When NbMnPd₆ [P4/mmm, no. 123] (at 10 GPa) is calculated with DFT-PBEsol, the total magnetic moment per atom is 0.57 μ_B/atom.
When CuZrF6 [I4/m] is calculated with DFT-r2SCAN (remark: doubtful: it includes the strain energy of another functional's geometry), the ΔHf is -3.14 eV atom⁻¹.
When Ba₄NiAgO₈ [Cmmm, no. 65] (-2% uniaxial strain along [100]) is calculated with DFT-r2SCAN, the first-shell Ba bond distance (max.) is 2.906 Å and the ⟨ε⊥⟩ is 0.598 %.
When TiAl₂ [I4₁/amd, no. 141] (+1% biaxial strain in the (001) plane) is calculated with vdW-DF2, the calculated band gap is 0.00 eV.
We ran DFT-r2SCAN on RhGa [P213] (+2% biaxial strain in the (001) plane, other dimensions held) and found that its mean distance to the closest neighbouring atom is 2.539 Å, its minimum distance from Ga to its nearest neighbors is 2.539 Å and its first-shell Ga bond distance (max.) is 3.046 Å.
We ran DFT (LDA) on Cd₂SSe [P4/mmm, no. 123] and found that its calculated band gap is 0.00 eV.
When Li₂Si₃O₇ [Pbcm, no. 57] (+1.6% uniaxial strain along [100]) is calculated with rigid-ion Morse (force field), the energy relative to the unstrained structure is 0.733 meV/atom and the uniaxial stress (tension positive) is 1.192 GPa.
When Ti₃SSe₅ [Cm, no. 8] is calculated with r²SCAN+rVV10 (remark: doubtful: it includes the strain energy of another functional's geometry), the ΔHf is -1.35 eV atom⁻¹.